First-principles data

## Bi2Pb4S7 (space group R-3m)
r²SCAN+rVV10 results
minimum Bi–S interatomic distance: 2.74 angstrom
minimum Pb–S interatomic distance: 2.95 angstrom

## HfMo4 (space group C2/m)
r2SCAN results
Mo–Mo nearest-neighbor distance: 2.67 angstrom
minimum Hf–Mo interatomic distance: 2.79 angstrom